Calculated properties

Q: What does LAK with a full core hole on r²SCAN geometries give for an O atom (neighbours Ga at 1.92 Å (which has 4 O), Zn at 2.03 Å (4 O), Zn at 2.07 Å (3 O), In at 2.12 Å (5 O); 2.48 Å from the defect) at an O vacancy (charge 0; the missing O was bonded to 2 In and 1 Zn; nearest metals Zn at 1.7 Å, In at 1.9 Å, In at 2.4 Å, Zn at 2.9 Å and Zn at 3.1 Å) in InGaZnO<sub>4</sub> (amorphous, quench rate = 270 K/ps) (1 eV broadening, energy scale calibrated to ZnO's measured peak) (remark: not checked against measurements; a learned potential made the glass)?
A: The oxygen K-shell absorption cross-section σ at the spectrum's only peak is 1.07 Mb.